Mo3Ga/Ga2AsP (110) contact | r²SCAN | interfacial energy 1.34 J m⁻²
gold/aluminum antimonide (110) contact | r²SCAN | interfacial energy -0.10 J m⁻²